Calculated properties

We ran DFT-PBEsol on PbZnS2 in R-3m and found that its enthalpy of formation is -0.50 eV atom⁻¹.